HSE06 predicts that InZrTaO6 [P-31c] has a calculated least direct gap of 4.68 eV, a calculated band gap with spin-orbit coupling of 4.53 eV and a calculated least direct gap with spin-orbit coupling of 4.68 eV.
r²SCAN+rVV10 predicts that ZnIn2Se2S2 [C2] has a gap slope with pressure of 24.1 meV/GPa, a calculated gap slope with log volume of -0.96 eV, a calculated least direct gap slope with log volume of -0.96 eV and a hydrostatic bulk modulus of 39.8 GPa.